Within r2SCAN, Ba3STeSe (P2/c) (2 + 2 superlattice) (remark: doubtful) is found to have an average electron effective mass of 0.42 m_e.

Within OFR2, Nb3S (Pm-3n) is found to have a density of electronic states g(E) within roughly 0.4 eV on either side of the Fermi level of 0.544 states/eV per atom.

Within HSE06, tetragonal FeRuAl2 (P4/mmm, tetragonal) (remark: doubtful) is found to have a formation energy from the elements of -0.52 eV atom⁻¹.

monoclinic Cu2AlGaTe4 (Pc, monoclinic) (2 + 2 superlattice) was studied in HSE06, where its atomic volume equals 27.6 Å^3/atom.